Computed values

At the r2SCAN+rVV10 shifted to the HSE06 gap level, C12H14N2NiO8 (P-1, triclinic) shows a refractive index at 589 nm nearly parallel to a* of 1.52, a refractive index for 589 nm light polarised at an angle of 44° to the b-axis of 1.84 and a refractive index at 34° from [001] at a wavelength of 589 nm of 2.03.